DFT results

## perovskite-type Mn4C [Pm-3m], -3% biaxial strain in the (111) plane
optB86b-vdW results
remark: doubtful
magnetization M: 0.05 Bohr magnetons per atom

## RhCo2 intermetallic [C2/m], -3% uniaxial strain along [010]
PBEsol results
magnetization M: 1.21 Bohr magnetons per atom

## RuNbO4 [Cmmm]
PBEsol results
magnetization M: 0.16 Bohr magnetons per atom

## lithium chromium oxide Li2CrO2 [P-3m1]
PBEsol results
magnetization M: 0.79 Bohr magnetons per atom